Computed values

| Formula | Case | Method | Result |
|---|---|---|---|
| second transition state in the aqueous cleavage of the Hf-N bond of Hf(NH2)3-NHHf(NH2)3 (a cluster model of a nitrogen-rich nitride of Hf) by H2O2 (keeping its O-O bond) | 3 further explicit waters, etchant at 1 mol/L, a path on which the metal first binds the new group; at this point: Hf-O forms | ωB97M-V/SMD//B3LYP-D4 | WBI(Hf–N_leaving) 0.43; IAO charge on the central Hf atom 1.64 e; leaving N atom charge (IAO) -0.96 e; Wiberg index of the developing Hf···O bond 0.10 |
| first transition state in the aqueous cleavage of the Hf-N bond of Hf(OH)3-NH2 (a cluster model of the oxidised surface of a nitride of Hf) by HF with H3O⁺ | 3 further explicit waters, etchant at 1 mol/L, its parts already together, a path on which the metal first binds the new group; at this point: Hf-F forms | ωB97M-V/SMD//B3LYP-D4 | WBI(Hf–N_leaving) 0.41; IAO charge on the central Hf atom 1.75 e; leaving N atom charge (IAO) -0.78 e; Wiberg index of the developing Hf···F bond 0.10 |
| third transition state in the aqueous cleavage of the Hf-N bond of Hf(OH)3-NH2 (a cluster model of the oxidised surface of a nitride of Hf) by HF2⁻ | 3 further explicit waters, etchant at 1 mol/L, a path on which the metal first binds the new group; at this point: Hf-N breaks | ωB97M-V/SMD//B3LYP-D4 | WBI(Hf–N_leaving) 0.07; IAO charge on the central Hf atom 1.82 e; leaving N atom charge (IAO) -0.84 e |
| intermediate in the aqueous cleavage of the Hf-N bond of Hf(NH2)3-NHHf(NH2)3 (a cluster model of a nitrogen-rich nitride of Hf) by F⁻ | 3 further explicit waters, etchant at 1 mol/L, a path on which the metal first binds the new group; at this point: with the bond whole and a new group other than water on the metal | ωB97M-V/SMD//B3LYP-D4 | WBI(Hf–N_leaving) 0.43; IAO charge on the central Hf atom 1.53 e; leaving N atom charge (IAO) -0.95 e |